Relaxed structures from a DFT study of Cd on Zn's site at the perfect screw dislocation in ZnTe (F-43m)

They can include metastable forms and reference structures, such as a clean host or a free molecule. Learned potentials proposed many of the starting structures, and made any amorphous part.

The defect in the dipole's cell (CdTe288Zn287), relaxed in r2SCAN:
576
Lattice="22.9788 -21.1906 2.1604 22.2197 21.1906 -2.162 0 0 17.2967" pbc="T T T"
Zn 32.448 11.054 -1.029
Te 14.894 10.083 -0.859
Te 29.929 10.226 -0.796
Zn 14.91 7.434 -0.743
Zn 17.393 10.966 -0.686
Te 17.39 13.611 -0.683
Zn 27.393 14.602 -0.668
Te 19.931 6.579 -0.553
Te 27.433 6.69 -0.578
Te 22.411 10.143 -0.595
Zn 24.9 11.056 -0.625
Te 24.898 13.703 -0.578
Zn 19.877 14.518 -0.568
Zn 22.416 7.496 -0.52
Zn 19.956 3.932 -0.364
Zn 27.436 4.052 -0.395
Te 19.859 17.163 -0.427
Zn 22.335 18.083 -0.386
Te 24.975 3.109 -0.301
Te 22.243 20.726 -0.105
Zn 25.071 0.474 0.048
Te 22.617 -0.466 0.065
Te 30.002 -0.289 0.115
Zn 17.653 0.376 0.066
Te 15.209 -0.555 0.158
Zn 22.7 -3.108 0.347
Te 6.109 3.156 0.338
Te 27.626 -3.978 0.451
Zn 38.776 3.873 0.477
Zn 15.229 -3.171 0.561
Zn 8.558 4.101 0.642
Cd 30.288 -3.085 0.663
Te 36.291 2.949 0.701
Te 8.597 6.723 0.769
Te 32.825 -7.492 0.883
Zn 12.745 -6.667 0.962
Te 12.74 -4.036 0.969
Zn 33.73 7.501 0.985
Te 11.118 10.141 1.038
Zn 11.13 7.493 1.138
Te 33.715 10.149 1.09
Te 10.223 -7.488 1.246
Zn 35.349 -6.669 1.171
Te 35.348 -4.038 1.167
Zn 13.634 10.978 1.27
Te 13.69 2.944 1.42
Te 31.195 6.732 1.352
Zn 28.664 11.098 1.391
Zn 7.663 -3.082 1.542
Zn 31.157 4.11 1.473
Te 16.164 6.532 1.459
Te 18.653 10.091 1.493
Te 26.168 10.198 1.529
Te 28.668 13.744 1.465
Zn 16.129 14.488 1.467
Zn 37.838 -3.171 1.565
Zn 16.175 3.87 1.647
Zn 18.657 7.441 1.584
Zn 26.166 7.554 1.587
Zn 21.144 11.002 1.563
Te 21.14 13.651 1.591
Zn 23.628 14.562 1.599
Te 5.151 -3.937 1.66
Te 23.684 6.633 1.654
Te 21.237 3.058 1.835
Te 28.698 3.19 1.791
Zn 23.707 3.989 1.838
Te 23.604 17.211 1.751
Te 37.816 -0.554 1.975
Te 7.423 -0.413 1.964
Zn 40.258 0.377 2.059
Zn 2.478 0.473 2.068
Te 26.329 -0.424 2.248
Zn 13.819 0.314 2.218
Zn 21.362 0.424 2.197
Te 18.909 -0.511 2.253
Zn 28.753 0.577 2.256
Te 21.618 -18.132 2.448
Zn 24.089 -17.204 2.443
Zn 9.686 0.695 2.444
Te 23.95 -3.984 2.545
Zn 18.963 -3.152 2.542
Zn 4.841 4.041 2.514
Te 24.064 -14.56 2.63
Zn 26.429 -3.073 2.593
Te 40.083 3.003 2.575
Zn 19.036 -13.75 2.703
Zn 26.548 -13.645 2.697
Zn 21.519 -10.191 2.724
Te 21.511 -7.543 2.698
Zn 24 -6.633 2.689
Te 16.489 -4.065 2.715
Te 16.543 -14.656 2.829
Te 19.029 -11.1 2.796
Te 26.548 -11 2.756
Te 29.049 -7.451 2.82
Zn 16.503 -6.703 2.825
Te 9.869 3.254 2.834
Zn 29.044 -10.098 2.893
Zn 14.012 -10.207 3.022
Zn 31.581 -6.636 3.031
Te 31.663 -3.988 2.973
Te 34.257 -0.511 3.025
Zn 35.041 3.925 2.975
Te 14.003 -7.566 3.089
Te 34.992 6.579 3.09
Zn 11.501 -3.088 3.163
Zn 34.166 -3.098 3.339
Zn 32.448 11.053 3.296
Te 36.609 -7.571 3.367
Te 11.643 -0.497 3.442
Te 12.395 6.578 3.357
Zn 8.961 -6.576 3.455
Zn 12.442 3.926 3.469
Zn 29.919 7.589 3.539
Te 14.893 10.083 3.465
Te 29.928 10.226 3.529
Te 8.972 -3.919 3.631
Te 32.467 3.244 3.598
Zn 14.909 7.434 3.581
Zn 17.393 10.966 3.638
Te 17.39 13.611 3.64
Te 39.099 -4.064 3.738
Te 22.411 10.143 3.729
Zn 24.9 11.056 3.7
Te 24.898 13.704 3.746
Zn 27.392 14.602 3.656
Te 19.93 6.579 3.77
Te 27.43 6.695 3.751
Zn 22.415 7.496 3.804
Zn 19.877 14.519 3.756
Zn 41.573 -3.151 3.907
Zn 3.868 -3.071 3.863
Te 17.481 3.001 3.873
Zn 27.429 4.061 3.94
Te 19.857 17.164 3.896
Zn 22.334 18.084 3.938
Zn 32.286 0.682 3.996
Te 24.972 3.11 4.025
Zn 19.955 3.932 3.96
Te 41.514 -0.51 4.197
Te 3.732 -0.425 4.191
Zn 36.427 0.318 4.243
Zn 43.967 0.425 4.248
Zn 6.168 0.541 4.184
Te 22.243 20.726 4.219
Te 22.617 -0.465 4.39
Zn 17.652 0.376 4.39
Zn 25.072 0.474 4.372
Te 15.209 -0.556 4.482
Te 30.018 -0.423 4.46
Te 25.357 -18.084 4.58
Zn 20.337 -17.258 4.648
Te 20.219 -4.029 4.72
Zn 22.691 -3.108 4.681
Te 6.109 3.155 4.663
Te 20.31 -14.611 4.839
Zn 22.796 -13.696 4.804
Te 27.747 -3.939 4.783
Zn 38.776 3.873 4.801
Te 27.814 -14.512 4.86
Te 22.79 -11.048 4.881
Zn 25.28 -10.139 4.909
Te 25.276 -7.49 4.864
Zn 20.25 -6.675 4.858
Zn 15.229 -3.172 4.886
Zn 15.287 -13.755 5.031
Zn 17.768 -10.225 4.976
Te 17.762 -7.58 4.976
Zn 27.772 -6.593 4.953
Zn 30.259 -3.089 4.959
Te 36.291 2.949 5.027
Zn 8.558 4.1 4.966
Zn 30.3 -13.61 5.067
Te 30.31 -10.973 5.081
Te 8.597 6.721 5.094
Te 15.268 -11.106 5.151
Te 32.84 -7.523 5.235
Zn 32.836 -10.167 5.33
Zn 12.745 -6.667 5.287
Te 12.74 -4.037 5.293
Zn 33.726 7.496 5.308
Te 11.124 10.13 5.372
Te 33.713 10.145 5.413
Zn 35.359 -6.685 5.502
Te 35.374 -4.054 5.521
Zn 11.132 7.484 5.467
Te 10.223 -7.488 5.571
Zn 13.639 10.973 5.598
Te 13.69 2.943 5.743
Te 31.194 6.721 5.672
Zn 28.663 11.098 5.716
Zn 31.158 4.098 5.789
Te 16.164 6.532 5.782
Te 18.654 10.091 5.816
Te 28.667 13.744 5.79
Zn 16.133 14.484 5.794
Zn 37.855 -3.173 5.903
Zn 7.663 -3.082 5.866
Zn 18.656 7.441 5.908
Zn 26.163 7.557 5.914
Te 26.167 10.2 5.855
Zn 21.143 11.003 5.887
Te 21.141 13.651 5.915
Zn 23.628 14.563 5.923
Te 5.151 -3.937 5.984
Zn 16.174 3.87 5.971
Te 23.682 6.633 5.978
Te 28.707 3.155 6.101
Te 23.605 17.212 6.074
Te 21.234 3.06 6.16
Zn 23.705 3.989 6.163
Te 37.815 -0.556 6.301
Te 7.423 -0.413 6.289
Zn 40.257 0.378 6.384
Zn 2.478 0.474 6.392
Zn 13.819 0.314 6.542
Zn 21.361 0.425 6.521
Te 18.908 -0.511 6.577
Te 26.327 -0.427 6.571
Zn 28.764 0.537 6.568
Te 21.619 -18.131 6.773
Zn 24.089 -17.202 6.767
Zn 9.685 0.694 6.768
Zn 4.842 4.043 6.838
Te 23.976 -3.981 6.859
Zn 18.96 -3.152 6.869
Zn 26.462 -3.073 6.904
Te 40.083 3.004 6.899
Te 24.065 -14.559 6.954
Zn 19.036 -13.748 7.026
Zn 26.548 -13.642 7.021
Zn 21.522 -10.189 7.048
Te 21.517 -7.54 7.021
Zn 24.005 -6.63 7.011
Te 16.487 -4.066 7.04
Te 19.031 -11.098 7.12
Te 26.549 -10.997 7.08
Te 29.049 -7.45 7.146
Zn 16.502 -6.704 7.149
Te 16.543 -14.656 7.153
Zn 29.045 -10.098 7.217
Te 31.579 -3.929 7.175
Te 9.87 3.253 7.159
Zn 14.01 -10.209 7.346
Zn 31.565 -6.587 7.332
Te 34.247 -0.504 7.346
Zn 35.041 3.929 7.301
Te 14.002 -7.567 7.413
Te 34.992 6.582 7.414
Zn 11.499 -3.088 7.487
Zn 34.108 -3.093 7.631
Zn 32.447 11.051 7.619
Te 36.614 -7.577 7.7
Te 12.398 6.572 7.684
Zn 8.961 -6.576 7.78
Te 11.642 -0.498 7.766
Zn 12.444 3.921 7.795
Te 14.897 10.079 7.792
Te 32.466 3.253 7.924
Zn 14.911 7.431 7.907
Zn 29.919 7.584 7.859
Te 29.928 10.222 7.851
Te 8.971 -3.919 7.955
Zn 17.396 10.964 7.963
Zn 24.898 11.058 8.024
Te 17.394 13.608 7.966
Zn 27.392 14.603 7.98
Te 39.107 -4.068 8.071
Te 19.929 6.58 8.095
Te 27.433 6.682 8.069
Zn 22.414 7.497 8.128
Te 22.41 10.144 8.054
Te 24.897 13.705 8.071
Zn 19.88 14.518 8.08
Zn 41.579 -3.151 8.234
Zn 3.869 -3.07 8.187
Te 17.479 3.002 8.197
Zn 27.438 4.043 8.249
Te 19.864 17.163 8.221
Zn 32.278 0.693 8.315
Te 24.974 3.108 8.347
Zn 19.953 3.933 8.285
Zn 22.339 18.084 8.262
Te 41.514 -0.51 8.522
Te 3.733 -0.425 8.515
Zn 6.169 0.541 8.507
Te 22.244 20.726 8.543
Zn 36.423 0.317 8.564
Zn 43.966 0.425 8.573
Te 22.616 -0.466 8.712
Zn 17.65 0.377 8.713
Zn 25.07 0.473 8.695
Te 15.208 -0.556 8.806
Te 30.016 -0.416 8.79
Te 25.357 -18.082 8.904
Zn 20.337 -17.257 8.972
Te 20.229 -4.028 9.04
Zn 22.706 -3.109 8.995
Te 6.109 3.156 8.986
Zn 22.796 -13.695 9.128
Te 27.745 -3.938 9.109
Zn 38.775 3.874 9.125
Te 20.31 -14.611 9.163
Te 27.815 -14.51 9.184
Te 22.79 -11.048 9.205
Zn 25.281 -10.138 9.234
Te 25.277 -7.489 9.188
Zn 20.252 -6.673 9.181
Zn 15.225 -3.172 9.209
Zn 30.258 -3.085 9.244
Zn 17.77 -10.224 9.299
Te 17.764 -7.579 9.299
Zn 27.772 -6.591 9.278
Zn 8.559 4.101 9.29
Zn 15.287 -13.753 9.355
Zn 30.302 -13.607 9.391
Te 30.311 -10.97 9.405
Te 36.29 2.949 9.351
Te 8.597 6.722 9.418
Te 15.269 -11.104 9.474
Te 32.83 -7.497 9.537
Zn 32.831 -10.146 9.644
Zn 12.743 -6.668 9.61
Te 12.737 -4.038 9.617
Zn 33.727 7.497 9.633
Te 11.123 10.135 9.684
Te 33.713 10.146 9.737
Zn 35.352 -6.671 9.823
Te 35.35 -4.04 9.821
Zn 11.131 7.488 9.787
Te 10.222 -7.49 9.894
Zn 13.637 10.978 9.919
Te 31.194 6.726 9.996
Zn 28.663 11.097 10.038
Te 13.69 2.943 10.07
Zn 31.154 4.104 10.113
Te 16.165 6.531 10.109
Te 18.654 10.091 10.143
Te 28.667 13.743 10.113
Zn 16.132 14.487 10.115
Zn 37.839 -3.171 10.219
Zn 7.663 -3.081 10.19
Zn 18.657 7.441 10.234
Zn 26.165 7.553 10.23
Te 26.168 10.197 10.175
Zn 21.144 11.002 10.212
Te 21.141 13.651 10.241
Zn 23.628 14.564 10.249
Te 5.151 -3.936 10.308
Zn 16.175 3.87 10.297
Te 23.683 6.633 10.301
Te 28.704 3.16 10.424
Te 23.605 17.212 10.4
Te 21.235 3.059 10.482
Zn 23.705 3.989 10.484
Te 37.813 -0.554 10.622
Te 7.424 -0.412 10.613
Zn 40.256 0.377 10.71
Zn 2.478 0.474 10.716
Zn 21.359 0.425 10.842
Te 18.907 -0.511 10.899
Te 26.323 -0.426 10.895
Zn 13.82 0.314 10.867
Zn 28.758 0.544 10.892
Te 21.619 -18.131 11.097
Zn 24.09 -17.202 11.091
Zn 9.686 0.695 11.092
Te 23.974 -3.981 11.182
Zn 18.959 -3.152 11.186
Zn 26.459 -3.072 11.228
Te 40.082 3.004 11.223
Zn 4.842 4.042 11.162
Te 24.065 -14.558 11.278
Zn 26.549 -13.642 11.344
Te 21.517 -7.54 11.345
Zn 24.005 -6.63 11.335
Zn 19.036 -13.748 11.35
Te 19.031 -11.098 11.444
Te 26.55 -10.997 11.405
Zn 21.522 -10.189 11.372
Te 16.487 -4.066 11.361
Te 16.543 -14.655 11.477
Zn 29.045 -10.096 11.542
Te 29.049 -7.449 11.47
Zn 16.501 -6.703 11.472
Te 31.576 -3.924 11.46
Te 9.869 3.255 11.483
Zn 31.564 -6.582 11.648
Zn 35.043 3.93 11.625
Zn 14.01 -10.208 11.669
Te 14.002 -7.567 11.736
Te 34.248 -0.504 11.683
Te 34.993 6.583 11.739
Zn 11.499 -3.088 11.811
Zn 32.447 11.054 11.943
Te 36.612 -7.572 12.016
Zn 34.107 -3.094 11.95
Te 12.396 6.577 12.007
Zn 8.961 -6.576 12.103
Te 11.642 -0.498 12.091
Zn 12.443 3.926 12.119
Te 14.894 10.083 12.114
Te 32.466 3.259 12.245
Zn 14.91 7.434 12.23
Zn 29.919 7.59 12.183
Te 29.928 10.226 12.175
Te 8.971 -3.919 12.279
Zn 17.393 10.966 12.287
Zn 24.901 11.055 12.347
Te 17.39 13.611 12.29
Zn 27.393 14.602 12.305
Te 39.109 -4.066 12.383
Te 19.931 6.579 12.42
Te 27.431 6.691 12.39
Te 22.411 10.143 12.378
Te 24.898 13.703 12.395
Zn 19.878 14.518 12.405
Zn 3.869 -3.07 12.512
Te 17.482 3.001 12.522
Zn 22.416 7.495 12.452
Te 19.86 17.164 12.546
Zn 41.581 -3.15 12.554
Zn 32.276 0.701 12.639
Zn 19.956 3.932 12.609
Zn 27.432 4.055 12.566
Zn 22.335 18.084 12.587
Te 24.972 3.11 12.669
Te 41.515 -0.51 12.845
Te 3.733 -0.424 12.839
Zn 6.169 0.542 12.832
Zn 36.431 0.316 12.889
Zn 43.967 0.425 12.896
Te 22.244 20.726 12.867
Te 22.612 -0.465 13.034
Zn 17.653 0.376 13.038
Zn 25.065 0.474 13.017
Te 15.209 -0.555 13.131
Te 30.012 -0.407 13.108
Te 25.357 -18.083 13.228
Zn 20.337 -17.258 13.296
Zn 22.691 -3.108 13.31
Te 6.109 3.156 13.311
Te 20.218 -4.03 13.36
Te 27.743 -3.937 13.431
Zn 38.776 3.873 13.449
Te 20.31 -14.611 13.487
Te 27.815 -14.511 13.508
Zn 22.796 -13.696 13.452
Te 22.79 -11.048 13.529
Te 25.276 -7.49 13.513
Zn 20.249 -6.675 13.503
Zn 15.229 -3.172 13.533
Zn 30.254 -3.078 13.531
Zn 17.769 -10.224 13.623
Zn 25.28 -10.138 13.558
Te 17.762 -7.58 13.623
Zn 27.771 -6.59 13.602
Zn 8.559 4.101 13.614
Zn 15.288 -13.753 13.679
Zn 30.301 -13.608 13.715
Te 30.31 -10.971 13.728
Te 36.292 2.948 13.674
Te 8.597 6.723 13.742
Te 15.269 -11.104 13.798
Te 32.835 -7.509 13.846
Zn 12.745 -6.667 13.934
Te 12.739 -4.036 13.942
Zn 32.834 -10.154 13.961
Zn 33.729 7.502 13.957
Te 11.119 10.14 14.011
Zn 35.353 -6.672 14.143
Te 35.371 -4.042 14.131
Zn 11.13 7.492 14.112
Te 33.715 10.15 14.061
Te 10.223 -7.488 14.218
Zn 13.635 10.978 14.243
Te 31.195 6.734 14.319
Te 13.69 2.944 14.393
Zn 31.158 4.113 14.435
Te 16.165 6.532 14.432
Zn 28.664 11.098 14.364
Te 28.668 13.744 14.438
Zn 16.128 14.486 14.44
Zn 37.854 -3.172 14.536
Zn 7.663 -3.082 14.515
Te 18.653 10.091 14.466
Te 26.169 10.197 14.501
Zn 21.144 11.002 14.536
Te 5.151 -3.937 14.633
Zn 16.175 3.87 14.62
Te 23.685 6.632 14.626
Zn 18.657 7.441 14.557
Zn 26.167 7.553 14.557
Te 21.141 13.651 14.564
Zn 23.628 14.562 14.572
Te 28.701 3.186 14.741
Te 23.604 17.211 14.724
Te 21.237 3.058 14.808
Zn 23.708 3.988 14.81
Te 37.815 -0.556 14.947
Te 7.423 -0.412 14.937
Zn 40.256 0.376 15.032
Zn 2.478 0.474 15.04
Te 18.909 -0.511 15.225
Te 26.319 -0.421 15.214
Zn 13.819 0.315 15.191
Zn 21.362 0.423 15.169
Zn 28.743 0.579 15.19
Te 21.619 -18.132 15.42
Zn 24.089 -17.203 15.415
Zn 9.686 0.695 15.416
Te 23.95 -3.985 15.496
Zn 18.963 -3.152 15.513
Zn 26.426 -3.07 15.53
Te 40.081 3.002 15.547
Zn 4.842 4.042 15.487
Te 24.065 -14.56 15.602
Zn 19.036 -13.749 15.674
Zn 26.549 -13.644 15.668
Te 26.549 -10.999 15.729
Zn 21.519 -10.191 15.695
Te 21.511 -7.543 15.668
Zn 23.999 -6.634 15.657
Te 16.489 -4.065 15.687
Te 31.63 -3.952 15.696
Te 16.543 -14.655 15.801
Te 19.029 -11.1 15.767
Te 29.048 -7.449 15.794
Zn 16.503 -6.702 15.797
Te 9.869 3.254 15.806
Zn 29.045 -10.096 15.865
Zn 35.053 3.941 15.947
Zn 14.012 -10.206 15.994
Zn 31.569 -6.594 15.954
Te 34.248 -0.499 16
Te 14.003 -7.565 16.061
Zn 11.501 -3.088 16.135
Te 34.999 6.592 16.062
Te 36.608 -7.571 16.341
Zn 34.125 -3.093 16.255
Te 12.396 6.577 16.33
Zn 8.961 -6.576 16.428
Te 11.643 -0.497 16.414
Zn 12.443 3.926 16.442
Zn 29.921 7.588 16.51
Te 8.972 -3.919 16.603
Te 32.478 3.291 16.568
Te 39.102 -4.066 16.711
Zn 3.869 -3.07 16.836
Te 17.482 3.002 16.846
Zn 41.575 -3.151 16.881
Zn 32.298 0.737 16.953
Te 41.515 -0.51 17.168
Te 3.733 -0.425 17.164
Zn 36.427 0.316 17.213
Zn 43.968 0.425 17.221
Zn 6.169 0.541 17.156
Te 25.357 -18.083 17.553
Zn 20.336 -17.26 17.62
Te 20.224 -4.028 17.688
Te 20.307 -14.614 17.811
Te 27.815 -14.51 17.832
Zn 22.792 -13.702 17.776
Te 25.256 -7.51 17.837
Zn 20.251 -6.674 17.829
Te 22.781 -11.057 17.853
Zn 17.771 -10.222 17.948
Zn 25.271 -10.154 17.882
Te 17.763 -7.578 17.947
Zn 27.748 -6.618 17.923
Zn 15.292 -13.748 18.003
Zn 30.301 -13.607 18.039
Te 15.271 -11.1 18.123
Te 30.31 -10.969 18.052
Zn 32.83 -10.141 18.288
